First-principles data

HSE run on CeNI (P4/nmm, no. 129) finished: theoretical minimum vertical gap between the valence and conduction bands = 2.22 eV, theoretical band gap including spin-orbit coupling = 1.88 eV, theoretical SOC-corrected minimum direct gap = 1.88 eV
HSE run on C₁₄H₉F₃N₃ (P1̄, no. 2) finished: theoretical minimum vertical gap between the valence and conduction bands = 1.61 eV
r²SCAN run on thallium calcium osmium oxide (Tl₂CaOsO₆) (C2/m, no. 12) finished: theoretical minimum vertical gap between the valence and conduction bands = 1.02 eV, theoretical band gap including spin-orbit coupling = 0.00 eV
GW (G0W0@r²SCAN) run on rock-salt calcium sulfide (Fm3̄m, no. 225) finished: theoretical minimum vertical gap between the valence and conduction bands = 5.35 eV, renormalisation factor Z at the valence-band maximum = 0.78, QP renormalization factor Z_CBM = 0.82; vs measured: smallest direct gap = 5.3 eV
HSE run on CaSnO₂H₂Br₂ (P3m1, no. 156) finished: theoretical minimum vertical gap between the valence and conduction bands = 4.20 eV, theoretical band gap including spin-orbit coupling = 3.15 eV, theoretical SOC-corrected minimum direct gap = 4.02 eV
HSE run on barium hydrosulfide (Ba(SH)₂) (P3̄m1, no. 164) finished: theoretical minimum vertical gap between the valence and conduction bands = 4.66 eV, theoretical band gap including spin-orbit coupling = 4.22 eV
HSE run on Hf-Fe-Ir-Ga compound HfFeIrGa (F4̄3m, no. 216) finished: theoretical minimum vertical gap between the valence and conduction bands = 0.73 eV
HSE run on BiMnS2Cl (Pnma) finished: theoretical minimum vertical gap between the valence and conduction bands = 2.89 eV, theoretical band gap including spin-orbit coupling = 2.04 eV
HSE run on cesium mercury plutonium oxide (Cs₂HgPu₃O₁₂) (C2/m, no. 12) finished: theoretical minimum vertical gap between the valence and conduction bands = 2.61 eV
r²SCAN+rVV10 run on SrAsS3 (P1) finished: theoretical minimum vertical gap between the valence and conduction bands = 1.93 eV
r²SCAN run on TiFeRuSn (F-43m) finished: theoretical minimum vertical gap between the valence and conduction bands = 0.16 eV, theoretical band gap including spin-orbit coupling = 0.12 eV
GW (G0W0@r²SCAN) run on mercury zinc sulfide (HgZn₃S₄) (Pmn2₁, no. 31) finished: theoretical minimum vertical gap between the valence and conduction bands = 2.65 eV, renormalisation factor Z at the valence-band maximum = 0.77, QP renormalization factor Z_CBM = 0.80, theoretical band gap including spin-orbit coupling = 2.65 eV, theoretical SOC-corrected minimum direct gap = 2.65 eV
r²SCAN run on ZnVO₅As (Pnma, no. 62) finished: theoretical minimum vertical gap between the valence and conduction bands = 1.14 eV
HSE run on C₇H₁₆N₆O₃ (P1̄, no. 2) finished: theoretical minimum vertical gap between the valence and conduction bands = 4.03 eV, theoretical band gap including spin-orbit coupling = 4.04 eV
HSE run on PbZrO3 (Pbam) finished: theoretical minimum vertical gap between the valence and conduction bands = 3.85 eV, theoretical band gap including spin-orbit coupling = 3.56 eV, theoretical SOC-corrected minimum direct gap = 3.56 eV
HSE run on LaHBr2 (P63/mmc) finished: theoretical minimum vertical gap between the valence and conduction bands = 4.90 eV, theoretical band gap including spin-orbit coupling = 4.88 eV
r²SCAN+rVV10 run on Hf₃TeCl₇ (Cm, no. 8) finished: theoretical minimum vertical gap between the valence and conduction bands = 0.51 eV, theoretical band gap including spin-orbit coupling = 0.48 eV
HSE run on scandium chromium oxide (ScCrO₄) (C222₁, no. 20) finished: theoretical minimum vertical gap between the valence and conduction bands = 1.91 eV
r²SCAN+rVV10 run on C₆H₁₈O₈P₂Zn (C2/c, no. 15) finished: theoretical minimum vertical gap between the valence and conduction bands = 6.00 eV
HSE run on bismuth iron titanium oxide (Bi₂FeTiO₆) (Pm, no. 6) finished: theoretical minimum vertical gap between the valence and conduction bands = 1.30 eV, theoretical band gap including spin-orbit coupling = 1.07 eV
HSE run on manganese chromium niobium oxide (MnCrNbO₆) (P4₂nm, no. 102) finished: theoretical minimum vertical gap between the valence and conduction bands = 2.48 eV
HSE run on copper mercury gallium telluride (CuHg₂GaTe₄) (I4̄, no. 82) finished: theoretical minimum vertical gap between the valence and conduction bands = 0.61 eV, theoretical band gap including spin-orbit coupling = 0.34 eV, theoretical SOC-corrected minimum direct gap = 0.34 eV
HSE run on YGdO₂Te (I4mm, no. 107) finished: theoretical minimum vertical gap between the valence and conduction bands = 2.19 eV, theoretical band gap including spin-orbit coupling = 1.79 eV
HSE run on europium magnesium arsenide (EuMg₂As₂) (P3̄m1, no. 164) finished: theoretical minimum vertical gap between the valence and conduction bands = 1.61 eV